AuOCl in P21/c, No. 14 was studied in r2SCAN+D4, where its frequency of the lowest Γ-point optical mode equals 80 cm-1 and its maximum phonon frequency ω_max at Γ (with NAC) equals 677 cm-1.

NaI in P63/mmc was studied in r2SCAN+rVV10, where its frequency of the lowest Γ-point optical mode equals 41 cm-1, its maximum phonon frequency ω_max at Γ (with NAC) equals 183 cm-1 and its average frequency of the IR-active modes equals 130 cm-1.

CsKPtP2 in Cmcm, No. 63 was studied in r2SCAN+rVV10, where its frequency of the lowest Γ-point optical mode equals 49 cm-1 and its maximum phonon frequency ω_max at Γ (with NAC) equals 510 cm-1.

monoclinic Bi2O3 was studied in r2SCAN+rVV10, where its frequency of the lowest Γ-point optical mode equals 40 cm-1 and its maximum phonon frequency ω_max at Γ (with NAC) equals 565 cm-1.

GeTeS in I212121, No. 24 was studied in r2SCAN+rVV10, where its frequency of the lowest Γ-point optical mode equals 29 cm-1 and its maximum phonon frequency ω_max equals 373 cm-1.

Within r2SCAN+rVV10, Na2PtS2 in Immm, No. 71 is found to have a frequency of the lowest Γ-point optical mode of 99 cm-1 and a maximum phonon frequency ω_max at Γ (with NAC) of 361 cm-1.

CuAu-ordered Ga0.5Al0.5As in P-4m2, No. 115 was studied in r2SCAN+rVV10, where its frequency of the lowest Γ-point optical mode equals 92 cm-1 and its maximum phonon frequency ω_max at Γ (with NAC) equals 397 cm-1.

Within r2SCAN+rVV10, Zn(OH)I in Cc, No. 9 is found to have a frequency of the lowest Γ-point optical mode of 57 cm-1, a maximum phonon frequency ω_max at Γ (with NAC) of 3690 cm-1 and an average frequency of the IR-active modes of 108 cm-1.

OsSbP in Pmn21, No. 31 was studied in r2SCAN+rVV10, where its frequency of the lowest Γ-point optical mode equals 105 cm-1, its maximum phonon frequency ω_max at Γ (with NAC) equals 469 cm-1 and its average frequency of the IR-active modes equals 168 cm-1.

Within r²SCAN, Li8BaCd in R-3m, No. 166 is found to have a frequency of the lowest Γ-point optical mode of 30 cm-1, a highest Γ-point phonon frequency without LO–TO splitting of 340 cm-1 and a ν(Ba) for oscillation in unison with its own images of 45 cm-1.

Within r2SCAN+rVV10, LaCuS2 in P21/c, No. 14 is found to have a frequency of the lowest Γ-point optical mode of 55 cm-1 and a maximum phonon frequency ω_max at Γ (with NAC) of 317 cm-1.

SbI3 in Cc, No. 9 was studied in r2SCAN+rVV10, where its frequency of the lowest Γ-point optical mode equals 26 cm-1, its maximum phonon frequency ω_max at Γ (with NAC) equals 174 cm-1 and its average frequency of the IR-active modes equals 61 cm-1.

Zn2(TeO3)Cl2 in Pccn, No. 56 was studied in r2SCAN+D4, where its frequency of the lowest Γ-point optical mode equals 15 cm-1, its maximum phonon frequency ω_max at Γ (with NAC) equals 804 cm-1 and its lowest principal value of static εr equals 6.95.

Within r2SCAN+rVV10, RbNaZnTe2 in C2/m, No. 12 is found to have a frequency of the lowest Γ-point optical mode of 30 cm-1 and a maximum phonon frequency ω_max at Γ (with NAC) of 238 cm-1.

Within r2SCAN+rVV10, AlB2P3O12 in Cc is found to have a frequency of the lowest Γ-point optical mode of 118 cm-1 and a maximum phonon frequency ω_max at Γ (with NAC) of 1259 cm-1.

α-GaF3 was studied in r2SCAN+rVV10, where its frequency of the lowest Γ-point optical mode equals 165 cm-1 and its maximum phonon frequency ω_max at Γ (with NAC) equals 670 cm-1.